[r2SCAN meta-GGA] V_N–O complex near the interface of SiO₂ with Si₃N₄, 1.1 Å into the amorphous SiO2 from interface 1 (remark: one site in one model; the defect moves or rebonds away from this site; its rebonding leaves an atom further out short of a bond; not checked against measurements): Eb(O) at constant q = +1 (vs. free O atom, Eb > 0 means bound) = 7.04 eV, Eb(O) at constant q = 0 (vs. free O atom, Eb > 0 means bound) = 6.63 eV, Eb(O) at constant q = -1 (vs. free O atom, Eb > 0 means bound) = 6.88 eV, energy released on binding a free O atom, with the Fermi level at the valence-band maximum of amorphous Si₃N₄ = 7.04 eV, oxygen binding energy (positive when bound, relative to the free atom) for a midgap Fermi level in amorphous Si₃N₄ = 6.63 eV, O binding energy with EF at the conduction band edge of a-Si₃N₄ (free-atom reference, positive = bound) = 6.88 eV